Computed values

niobium vanadium sulfide (NbVS5) (P21/m, No. 11) by r2SCAN+D3(BJ)-ATM → calculated band gap Eg 0.00 eV
YZrPSe (R3m, No. 160) by PET-OMat-S (machine-learned potential) → ΔEf -1.55 eV per atom
cadmium bismuth lead oxide (CdBi2PbO6) (R3, No. 146), S_O center (site 1 of 2), sublattice concentration 1/24 by r2SCAN+rVV10 → calculated largest energy gap near the Fermi level 1.898 eV, calculated highest occupied to lowest unoccupied eigenvalue gap 1.898 eV
Cu2Al (P-3m1), (10-10) surface, 10.7 Å film by DFT (LDA) → density of states within about 0.2 eV of the Fermi energy 0.334 states/eV per atom